Calculated properties

crystal  space group  case  theory  remark  result
Hf-O bond breaking by HF2⁻(aq) in HfO2 modeled as a Hf(OH)3-OHf(OH)3 cluster  -  1 further explicit water, etchant at 1 mol/L, a path on which the metal first binds the new group  ωB97M-V/C-PCM//B3LYP-D4  this method missed its lab check; the change with temperature is unreliable; the metal has fewer neighbors than in many solids, so may react far more easily than its film; the metal may hold too few waters; with so few waters the separated reactants lie too high, so the etchant seems too reactive; ωB97M-V's barriers on metals are below measured ones; forms with a further bridge, which can be much lower, were left out  log₁₀(k_TST/s⁻¹) per bond (80 °C, [etchant] = 1 M) 1.6
wurtzite InN  P63mc  interstitial O, with the pure elements as reservoirs  r2SCAN with HSE06 band edges  an unsure finite-size correction; a lower state may be missing; not checked against measurements  energy of defect formation with the Fermi level at the gap centre 0.19 eV; preferred defect charge q with the electron chemical potential at mid-gap 1 e
gas-phase reaction Ni(dmae)2 → Ni(dmae) + dmae  -  dmae: 2-dimethylaminoethoxo  r2SCAN-D4//PBE0-D3(BJ)  not checked against measurements; a ground state's spin is unsure  reaction enthalpy for bond cleavage at 298 K 428.8 kJ mol⁻¹
hexagonal GaN  P6_3mc, No. 186  wurtzite structure, in shear on (0001) along [1-100], other stresses relaxed  r²SCAN  -  true (Cauchy) shear stress when sheared by 1.4% 1.34 GPa; true (Cauchy) shear stress when sheared by 3.5% 3.36 GPa; true (Cauchy) shear stress when sheared by 7% 6.64 GPa; true (Cauchy) shear stress when sheared by 10.5% 9.74 GPa; true (Cauchy) shear stress when sheared by 14% 12.5 GPa; true (Cauchy) shear stress when sheared by 17.5% 15.0 GPa